r²SCAN on r²SCAN+rVV10 geometries gives technetium-doped 2H-MoSe₂ (P63/mmc) at a doping level of 6.7×10²⁰ atoms/cm³ (4.17% Mo-site substitution) (bulk layered crystal, periodic neutral dopants, undoped r2SCAN+rVV10 lattice, site symmetry mm2, no SOC) (remark: not checked against measurements; another form is close in energy, and other methods may prefer it) a calculated ε̄_d(maj) − EV of the in-gap Tc d level, majority spin of 0.66 eV, a calculated lower edge of the majority-spin in-gap Tc d band relative to the VBM of 0.54 eV, a calculated top of the spin-majority Tc d states within the gap relative to the valence band maximum of 0.73 eV, an occupation of the majority-spin Tc d level in the band gap of 100 % and a Tc weight of the majority-spin Tc d level in the band gap of 28 %.